First-principles data

Calculations on the (110) facet of ZrTiPd2 intermetallic (P4/mmm) (film thickness 10.8 Å) with HSEsol (remark: doubtful: it includes the strain energy of another functional's geometry) yield a surface formation energy of 1.7 J/m^2.
With MACE-MPA-0 (machine-learned potential), we obtain for the (101) surface of Ti2Ge (P4/nmm) (9.7 Å film) a surface formation energy of 2.2 J/m^2.
With DFT (r2SCAN), we obtain for the (001) facet of yttrium silver tin telluride YAgSnTe3 (P21/m) (film thickness 9.4 Å) a surface formation energy of 0.3 J/m^2.
With DFT (r2SCAN), we obtain for the (100) facet of Ta5Ru intermetallic (C2/m) (film thickness 14.5 Å) a surface formation energy of 3.3 J/m^2.
Calculations on the (10-10) surface of Ru3CuAl2 (P-3m1) (14.5 Å film) with DFT (PBEsol) yield a surface formation energy of 2.4 J/m^2.
With mBEEF, we obtain for the (100) facet of V2Sn intermetallic (I4/mmm) (film thickness 6.5 Å) (remark: doubtful: it includes the strain energy of another functional's geometry) a surface formation energy of 2.0 J/m^2.
With DFT (PBEsol), we obtain for the (110) facet of V2WFe intermetallic (Fm-3m) (film thickness 8.3 Å) a surface formation energy of 3.2 J/m^2.
With MS2, we obtain for the (001) facet of rhodium arsenide RhAs2 (P21/c) (film thickness 8.4 Å) (remark: doubtful: it includes the strain energy of another functional's geometry) a surface formation energy of 1.3 J/m^2.
Calculations on the (111) facet of rhodium aluminum boride Rh6Al2B (Fm-3m) (film thickness 9.0 Å) with optB88-vdW (remark: doubtful: it includes the strain energy of another functional's geometry) yield a surface formation energy of 2.0 J/m^2.
With DFT (LDA), we obtain for the (110) facet of iron aluminum silicide Fe2AlSi (P4/mmm) (film thickness 7.9 Å) (remark: doubtful: it includes the strain energy of another functional's geometry) a surface formation energy of 2.9 J/m^2.
Calculations on the (010) surface of La2NiGaSi2 (Imm2) (8.4 Å film) with rMS-RPBEl (remark: doubtful: it includes the strain energy of another functional's geometry) yield a surface formation energy of 1.3 J/m^2.
Calculations on the (10-10) facet of Sc4IrCu2Zn intermetallic (R-3m) (film thickness 6.6 Å) with MACE-MPA-0 (machine-learned potential) yield a surface formation energy of 1.4 J/m^2.
With HISS, we obtain for the RbCaBrI2(010) surface (P21/m) (film thickness 9.2 Å) (remark: doubtful: it includes the strain energy of another functional's geometry) a surface formation energy of 0.2 J/m^2.
With hybrid DFT (HSE06), we obtain for the (010) facet of Ag4Al3 intermetallic (Cm) (film thickness 7.4 Å) (remark: doubtful: it includes the strain energy of another functional's geometry) a surface formation energy of 0.9 J/m^2.
With hybrid DFT (HSE06), we obtain for the (100) surface of Fe4Pt4Ni (I4/mmm) (8.1 Å film) (remark: doubtful: it includes the strain energy of another functional's geometry) a surface formation energy of 2.1 J/m^2.
With hybrid DFT (HSE06), we obtain for the (010) facet of francium rubidium bromide Fr4RbBr5 (Immm) (film thickness 14.5 Å) a surface formation energy of 0.1 J/m^2.
With PET-OMat-S (machine-learned potential), we obtain for the (110) facet of lanthanum cobalt platinum germanide La2CoPtGe4 (Amm2) (film thickness 4.6 Å) a surface formation energy of 1.1 J/m^2.
Calculations on the (010) surface of SnGe2Se2Te (Cmc21) (9.1 Å film) with DFT (LDA) (remark: doubtful: it includes the strain energy of another functional's geometry) yield a surface formation energy of 0.2 J/m^2.
With r2SCAN+rVV10, we obtain for the (100) facet of nickel hafnium germanide Ni2HfGe2 (I4/mmm) (film thickness 3.8 Å) a surface formation energy of 1.9 J/m^2.
Calculations on the (11-20) surface of Zr4ZnInC2 (P-6m2) (6.6 Å film) with DFT (PBEsol) yield a surface formation energy of 1.9 J/m^2.
With PET-OMat-S (machine-learned potential), we obtain for the (001) facet of vanadium titanium oxide V2TiO5 (Cmcm) (film thickness 14.6 Å) a surface formation energy of 1.1 J/m^2.
With DFT (r2SCAN), we obtain for the Cd5S2Se3(100) surface (I-4m2) (film thickness 6.3 Å) a surface formation energy of 0.4 J/m^2.
With DFT (r2SCAN), we obtain for the (100) surface of Be2HgZn3S6 (C2) (11.1 Å film) a surface formation energy of 0.6 J/m^2.
Calculations on the TlHfSe2Cl(100) surface (P21/m) (film thickness 8.2 Å) with r2SCAN+rVV10 yield a surface formation energy of 0.3 J/m^2.
Calculations on the (110) facet of strontium mercury germanide Sr2HgGe (Fm-3m) (film thickness 10.9 Å) with DFT (r2SCAN) yield a surface formation energy of 0.6 J/m^2.
Calculations on the (010) facet of hafnium nickel germanide HfNiGe (Pnma) (film thickness 7.7 Å) with DFT (PBEsol) yield a surface formation energy of 2.4 J/m^2.
With DFT (PBEsol), we obtain for the In2Ga2S5Se(100) surface (C2) (film thickness 18.6 Å) (remark: doubtful: two programs disagree under PBEsol) a surface formation energy of 0.2 J/m^2.
With DFT (r2SCAN), we obtain for the (10-10) facet of Au5Cu intermetallic (P-62m) (film thickness 17.0 Å) a surface formation energy of 1.1 J/m^2.
With SCAN+rVV10, we obtain for the (001) facet of cesium sodium magnesium oxide CsNaMgO2 (C2/c) (film thickness 9.7 Å) (remark: doubtful: it includes the strain energy of another functional's geometry) a surface formation energy of 0.9 J/m^2.
Calculations on the (100) surface of Cd5S3SeTe (Imm2) (8.5 Å film) with DFT (r2SCAN) yield a surface formation energy of 0.4 J/m^2.
With DFT (PBEsol), we obtain for the (010) surface of La3Ni3Ge2 (Cmcm) (10.3 Å film) a surface formation energy of 0.9 J/m^2.
With DFT (r2SCAN), we obtain for the (101) facet of scandium rhodium platinum boride Sc2Rh4Pt2B (I4/mmm) (film thickness 4.6 Å) a surface formation energy of 2.1 J/m^2.